Simulation summary

| compound | system | functional | remark | result |
|---|---|---|---|---|
| amorphous SiBCN with 8 at.% H (Si28B24N54C8H10 model) | reaction Si-C + HBr → Si-Br + H-C of one molecule with one Si-C bond, at one 1.93 Å bond picked for a low transition state, with the attacked Si bonded to 3 N and 1 C, and the leaving C to 2 B and 2 Si at angles of 95°, 112° and 129° to the bond | rev-vdW-DF2 on r2SCAN+rVV10 geometries | barely checked against measurements; the glass is a bond-switching model; this glass's gap and easiest reactions may be those of defects; probably about 0.2 eV too low, to judge by coupled cluster on molecules | transition-state energy (relative to the free gas and the empty glass) 1.13 eV; activation barrier (from the molecule's lowest state beside the bond) 1.68 eV |
| gaseous AlMe(OSiH3) | name: methyl(siloxo)aluminium | ωB97M-V without VV10//ωB97X-D3(BJ) | - | dipole moment 1.15 D |
| the gas-phase silylation MoI4 + SiH4 → Mo(SiH3)I3 + HI | - | transition-state theory with Eckart tunneling on PW6B95-D3(BJ)//ωB97X-D3(BJ) | not checked against measurements | log10 of the rate constant in cm³ molecule⁻¹ s⁻¹ (100 °C, high-pressure limit) -29.5; log10 of the rate constant in cm³ molecule⁻¹ s⁻¹ (200 °C, high-pressure limit) -25.7; log10 of the rate constant in cm³ molecule⁻¹ s⁻¹ (300 °C, high-pressure limit) -23.2; log10 of the rate constant in cm³ molecule⁻¹ s⁻¹ (400 °C, high-pressure limit) -21.5 |
| bare W(110) slab | trichloro(propyl)silane adsorbed, 1.13 nm² slab cell, gas phase at 10 Pa | transition-state theory on optB88-vdW//r2SCAN+rVV10 | not checked against measurements | log10 of the equilibrium fractional coverage by the intact molecule, ignoring reactions (250 °C) -5.5 |